[r2SCAN ΔSCF on r2SCAN+rVV10 geometries] OH-terminated m-ZrO₂(1̄11) (4.5 bridging OH nm⁻²), C atom (in C3H9NOZr; bonded to 3 H and C) of the adsorbed product of the step (O)2Zr(NEtMe)2* + H2O → (O)2Zr(NEtMe)(OH)* + HNEtMe (earlier: Zr(NEtMe)4 binds at O-H and loses NEtMe as HNEtMe, then the grafted group loses NEtMe as HNEtMe to another O-H), coverage = 0.75/nm2 (remark: its lab check passed, but had no case like this; the product may have lower forms): core-level C 1s binding energy (from the vacuum level of the adsorbate-free surface, calibrated to one measured line) = 289.49 eV
[LDA] Pca2_1 HfO₂:La with 6.25% La on the cation sublattice and 1.56% compensating plus 3.12% uncompensated V_O on the O sublattice, zero stress, single Hf₃₀La₂O₆₁ SQS cell, homogeneous polarization switching with polar and spacer layers interchanged (remark: not checked against measurements; an electronic state is unsure): energy of the reversed state relative to the start, with the dopants left in place = 29.6 meV per formula unit, spontaneous polarization (half the charge switched along c) = 54.5 μC/cm²
[r²SCAN] amorphous 1:3:2 indium-gallium-zinc oxide, O vacancy (charge +1; the missing O was bonded to 3 Ga; nearest metals Ga at 2.1 Å, Ga at 2.5 Å, Ga at 2.6 Å, Zn at 2.7 Å and Ga at 3.5 Å) (remark: not checked against measurements; a learned potential made the glass; this form is never the stable one in HSE06): standard deviation of the whole ESR pattern from In, Ga and H hyperfine splittings = 80.7 mT, standard deviation of the whole ESR pattern from In, Ga and H hyperfine splittings (without the nucleus that adds most) = 20.3 mT, participation ratio of the spin (as a share of a cell of about 170 atoms) = 0.044
[harmonic transition-state theory on r2SCAN+rVV10//rev-vdW-DF2] reaction Br2* → 2 Br* on Mo/Si-terminated tetragonal MoSi2(110) (remark: the same calculation in rev-vdW-DF2 missed its lab check on barriers; no saddle, as the path falls straight to the products; a reactant or product has no intact minimum): log10 of the backward rate constant in s⁻¹ (300 °C, per site at unit coverages) = -11.0
[DD-PBE0 on HSE06 geometries] beta-Ga₂O₃ (C2/m, no. 12), Mg–S defect pair (Mg_Ga–S_O), charge 0, spin 1/2, on the O site with 3 Ga at a mean 1.91 Å and the Ga site with 6 O at a mean 2.00 Å, about C1 symmetry, nucleus: Ga with 4 O at 1.82 to 1.88 Å, 2.89 Å from the atom with the most spin (remark: this charge is never the stable one; the isotropic part lacks core polarization): isotropic ⁶⁹Ga hyperfine coupling a = -36.7 MHz, axial ⁶⁹Ga hyperfine coupling b (A∥ = a + 2b) = -0.95 MHz
[HSE06-D3(BJ)//r2SCAN+rVV10] hydroxylated α-Al2O3(0001), with 15.3 bridging OH per nm², reaction O-H* + WCl6 → O-WCl5* + HCl (first ligand exchange), 1.37 nm² cell: calculated gap of the thin slab with its surface states (before the step) = 5.65 eV, highest occupied level of the slab (before the step, relative to vacuum) = -6.32 eV, lowest unoccupied level of the slab (before the step, relative to vacuum) = -0.67 eV
[r²SCAN] InGaZnO4 (R3m) with Tl on 6.25% of the Zn sites (7.7×10²⁰ cm⁻³), crystal with Ga and Zn in separate layers, periodic array of neutral dopants, at the undoped r2SCAN lattice, no spin-orbit coupling (remark: not checked against measurements): spectral weight kept by the unfolded band (at the Fermi surface) = 58 %, share of the band on Tl (at the Fermi surface) = 19 %, share of the band on the replaced atom before doping (at the Fermi surface) = 0.5 %
[HSE] 4H-SiC, Cl–Ti defect pair (Cl_C–Ti_Si), 4H polytype, charge +1, spin 1, on the quasi-cubic site of C and the quasi-cubic site of Si, about Cs symmetry, nucleus: Ti with 4 C at 1.96 to 2.38 Å, 1 Cl at 2.41 Å and 1 Si at 2.63 Å, part of the defect and with the most spin (remark: the ground state is unsure): net spin on the atom (in its Voronoi cell) = 0.766 electrons, net s spin on the atom (in its PAW sphere) = 0.006 electrons, net p spin on the atom (in its PAW sphere) = 0.004 electrons, net d spin on the atom (in its PAW sphere) = 0.706 electrons
[r2SCAN with half a core hole] amorphous In-Zn oxide (In:Zn = 1:5), O atom (neighbours Zn at 1.99 Å (which has 4 O), Zn at 2.00 Å (4 O), Zn at 2.06 Å (4 O), In at 2.08 Å (5 O)), defect-free, quenched sample 3, 1 eV broadening, energy scale calibrated to ZnO's measured peak (remark: not checked against measurements; a learned potential made the glass): peak cross-section of the O K-edge absorption (1st of 3 peaks) = 0.92 Mb, peak cross-section of the O K-edge absorption (2nd of 3 peaks) = 1.38 Mb, peak cross-section of the O K-edge absorption (3rd of 3 peaks) = 0.43 Mb
[r²SCAN] interstitial O at the metastable form of the coincidence interface of tetragonal MoSi2(110) with O-terminated α-quartz SiO2(0001), area per solute 1.59 nm², supercell with 9:7 surface cells, rotation angle 19°, in-plane strains in SiO₂ of 4.4% and 4% (remark: this method missed its lab check; an idealized interface, with no sites tried inside the SiO2; the partner has distorted; the clean interface may be only metastable; the host has moments that may be an artifact; on the faces it's nearly two separate defects; the conductor would break within itself first; the fracture surfaces are metastable; the bare oxygen-rich face may have a lower form): Rice-Wang change in the work of separation per solute atom (negative if embrittling) (solute on the MoSi2 fracture surface) = 0.43 eV, change in the work of separation per area (solute on the MoSi2 fracture surface) = 0.04 J/m²
[r2SCAN+rVV10] wurtzite Al₀.₆₇Sc₀.₃₃N(0001) capacitor with short-circuited Mo(110) electrodes, 8 cation planes thick, ordered alloy with zigzag chains of the rarer cation, bcc Mo strained to fit the film, abrupt single-domain model, with Ta in place of the metal of the electrode's first plane at its top interface (remark: not checked against measurements; such voltages were far off in lab checks, mostly with the wrong sign): built-in voltage (top electron barrier minus bottom, at zero displacement field) = -0.15 V
[RPBE//rev-vdW-DF2] surface reaction MoOCl₃_ads → MoOCl₂_ads + Cl_ads on Mo(110) with 10.7 × 10¹⁴ cm⁻² of preadsorbed Si, simulation cell of 1.12 nm² in the surface plane (remark: the surface itself rearranges; the top lies below the separated reactants or products): activation barrier from the adsorbed reactant = -0.10 eV
[LAK on r2SCAN geometries] amorphous In2O3, O atom (bonded to 3 In at 2.08 to 2.17 Å), defect-free, quenched sample 6 (remark: such values missed their lab check; a learned potential made the glass): quadrupole coupling C_Q of ¹⁷O = 3.54 MHz
[r2SCAN ΔSCF on r2SCAN+rVV10 geometries] bare θ-TaN(0001), ending in Ta, surface Ta atom (bonded to H and 3 N; level with the adsorbate-free surface's top heavy atom; one of 2 alike) beside reacted hexafluoroacetylacetone (enol) (split into C5HF6O2 (on Ta) and H (on Ta)), coverage 1.12 per nm² (remark: its lab check passed, but had no case like this; the surface is metastable, as it has a lower form; other products may be lower): core-level Ta 4f7/2 binding-energy shift (relative to the substrate's own line) = -0.71 eV, initial-state part of the Ta 4f7/2 shift (relative to the substrate's own line) = -0.27 eV, final-state (screening) part of the Ta 4f7/2 shift (relative to the substrate's own line) = -0.44 eV
[GGA-PBEsol] Ru(0001) surface with a (2×2) overlayer of O in hcp hollows at 0.25 ML coverage, band of the antisymmetric Ru-O stretch of O bonded to four Ru (the higher in wavenumber of 2 such; one mode per cell) at the reacting site after the step RuCp2 → Ru(C5H5)* + C5H5*, lateral cell size 1.0 nm² (remark: the product may have lower forms): mean length of the stretching bonds = 2.018 Å
[r2SCAN-D4//ωB97X-D3(BJ)] reactant complex of the gas-phase oxidative addition Cu(hfac) + HCl → CuH(hfac)Cl, singlet; hfac: hexafluoroacetylacetonate (remark: not checked against measurements): enthalpy at 298 K relative to the separated reactants = -75.2 kJ/mol
[PBEsol ΔSCF on r2SCAN+rVV10 geometries] clean (001) face of HfO₂ in the monoclinic phase, surface Hf atom (bonded to 4 O and H; 0.9 Å below the adsorbate-free surface's top heavy atom) beside intact adsorbed B2H6, coverage = 0.95/nm2 (remark: its lab check passed, but had no case like this; the surface is metastable, as it has a lower form; its calibration, in a metal, may not carry over; at best metastable, as a reacted form is lower; a bond of the surface opens; less sure for a transition metal in a compound): core-level Hf 4f7/2 binding energy (from the vacuum level of the adsorbate-free surface, calibrated to one measured line) = 22.10 eV
[LAK on r2SCAN geometries] F-43m GaSb containing 2.7×10²⁰ cm⁻³ of Cd_Ga defects (1.56% of Ga sites), periodically repeated neutral impurity, at the pure host's r2SCAN+rVV10 lattice constants, SOC not included (remark: not checked against measurements): energy of the conduction valley at L relative to the band edge (undoped host) = 0.129 eV, change on doping in the energy of the conduction valley at L relative to the band edge = -0.002 eV, energy of the conduction valley at 0.81 of the way from Γ to X relative to the band edge (undoped host) = 0.464 eV, change on doping in the energy of the conduction valley at 0.81 of the way from Γ to X relative to the band edge = -0.001 eV
[HSE] HfZrO4 (Pc), Al on Zr's site next to interstitial H, net spin 1 μB at charge -1 and 0 μB at charge -2, in a metastable form at charge -2 (remark: one charge is never the lowest (negative U); such barriers missed their lab check, and real ones can be far lower): classical capture barrier from the configuration-coordinate curves (electron capture at charge -1) = 0.16 eV
[r²SCAN] low-density amorphous InGaZnO₄ (5.24 g/cm³), Zn atom (bonded to 5 O; 3.82 Å from the defect) at an O vacancy with one H 3.9 Å away (charge -1; as H on metal; the missing O was bonded to 2 In and 1 Ga; the metals nearest to the vacant site are In at 1.6 Å, In at 2.0 Å, In at 2.9 Å, In at 3.5 Å and Ga at 3.5 Å) (remark: not checked against measurements; a learned potential made the glass; metals trap two of the electrons, and in HSE06 such forms are almost never as stable as charge +1; without the cell's charged background, about 0.2 eV higher per unit of positive charge; with the core hole its sign may differ): initial-state Zn 1s binding-energy shift (relative to its element's mean in the defect-free film) = 0.13 eV, initial-state Zn 1s binding-energy shift (relative to the same atom without the defect) = 0.12 eV
[r2SCAN+rVV10 with HSE06 band edges] α-MoO₃ (Pnma, no. 62), W interstitial (Wᵢ) (remark: a lower state may be missing; spin-orbit coupling matters here, and is left out; less sure for a partly filled d or f shell; a charge may not be stable; the host's gap is unsure): transition level above valence band (+4/+3) = 1.76 eV, transition level below conduction band (+4/+3) = 1.49 eV
[HSE06 on r2SCAN geometries] amorphous ternary oxide containing indium and zinc in a mole ratio of 1 to 1, O atom (bonded to 2 In and 2 Zn; 3.15 Å from the defect) at an O vacancy (charge +2; the missing O was bonded to 2 In and 2 Zn; nearest metals In at 2.4 Å, In at 2.7 Å, Zn at 2.7 Å, Zn at 2.7 Å and Zn at 2.7 Å) (remark: such values missed their lab check; a learned potential made the glass): quadrupole coupling C_Q of ¹⁷O = -2.55 MHz
[PBEsol + harmonic transition-state theory on rescaled r2SCAN geometries and vibrations] Al (Fm3̄m, no. 225), He hopping between interstitial positions, helium pressure of 1 bar, dilute limit assumed, ignoring compound formation (remark: not checked against measurements; rough, as the barrier is comparable to kT): log10 of the permeability in atoms/(m s) (100 °C) = -31.4, log10 of the permeability in atoms/(m s) (400 °C) = -9.9, log10 of the permeability in atoms/(m s) (800 °C) = 0.1
[PBEsol on rescaled r2SCAN geometries] Os (P63/mmc), free-standing 1.08 nm thick (0001) film, 5 atomic layers, with 7.7 H atoms/nm² adsorbed in an ordered layer on the top face, 300 K, current along [1-100] (remark: not checked against measurements): ballistic conductance per width (Fermi level shifted by -0.2 eV) = 17.9 G₀/nm, ballistic conductance per width (Fermi level shifted by -0.1 eV) = 18.7 G₀/nm, ballistic conductance per width (Fermi level shifted by +0.1 eV) = 18.9 G₀/nm, ballistic conductance per width (Fermi level shifted by +0.2 eV) = 19.4 G₀/nm
[ωB97M-V/SMD//B3LYP-D4] second transition state in the aqueous oxidation of the Si-H bond of SiH2(SiH3)-H (a cluster model of silicon) by H2O2 with F⁻, 3 further explicit waters, etchant at 1 mol/L, its parts already together, multistep oxidation; at this point: H-O forms, Si-H breaks, O-O breaks and H transfer: Si-H Wiberg bond order (bond to the leaving group) = 0.61, intrinsic atomic orbital charge on the central Si = 0.65 e, intrinsic atomic orbital charge on the leaving H = -0.22 e
[r2SCAN+rVV10 on rescaled r2SCAN geometries] TiB₂ (P6/mmm, no. 191), F interstitial (Fᵢ), F absorbed from F₂ gas into its preferred site, coordinated to 1 B and 3 Ti (remark: not checked against measurements): solution energy (without zero-point energy) = 3.63 eV, solution energy (with zero-point energy from r2SCAN) = 3.70 eV
[r2SCAN+rVV10] hydroxylated wurtzite ZnO(10-10), with 3.0 terminal OH, 3.0 bridging OH and 3.0 H2O per nm², reaction O-H* + Si2Cl6 → O-Si(SiCl3)Cl2* + HCl (first ligand exchange; SiCl3 = trichlorosilyl), 1.34 nm² cell (remark: a more strongly bound state lies off this path): zero-point correction to the activation barrier (from the adsorbed state) = -0.01 eV
[HSE] phosphorus occupying one sulfur site in a single layer of 2H-WS₂ in vacuum with both in-plane lattice constants expanded by 4% (remark: not checked against measurements): formation energy when neutral (from black P and α-S) = 1.83 eV
[ωB97M-V//ωB97X-D3(BJ)] gas-phase dissociation MoCl5(SMe)⁺ (rearranged) → MoCl5 + SMe⁺ (rearranged) (remark: not checked against measurements): dissociation energy at 0 K = 0.83 eV
[rev-vdW-DF2//r2SCAN+rVV10] bare Re(0001), reaction SiH4 → SiH3* + H* (dissociative adsorption), 1.05 nm² cell (remark: not checked against measurements): adsorption energy before reaction (negative if bound) = -2.59 eV, reaction energy (from the separated reactants to the product) = -2.82 eV, reaction energy (from the separated reactants to the product, at the best site found) = -2.86 eV
[CCSD(T)//ωB97X-D3(BJ)] gaseous NbI5, name: niobium pentaiodide (remark: not checked against measurements; this method's vertical and adiabatic electronic energies are in an impossible order, so at least one is poor; probably a little low, as the bonds to iodine come out too short): anion vertical detachment energy = 3.35 eV
[r2SCAN ΔSCF] monoclinic HfO₂(010) between platinum(111) electrodes, O atom (bonded to 4 Hf at 2.09 to 2.69 Å; 2.5 Å from the defect's centre; 4.3 Å into the monoclinic HfO2(010) from the electrode's outer plane) at interstitial F (1.9 Å into the monoclinic HfO2(010) from the electrode's outer plane) in a stack (remark: atoms' shifts narrowly missed their lab check; one small model of the interface; the oxide's binding energies are probably too high): core-level O 1s binding energy (from the Fermi level, calibrated to one measured line) = 530.16 eV